When CH3COOH adsorbed on bare Ru(0001) (associative (non-dissociative) adsorption at 0.99 nm⁻²) is calculated with rev-vdW-DF2, the closest bonding distance of adsorbate O to surface Ru is 2.15 Å.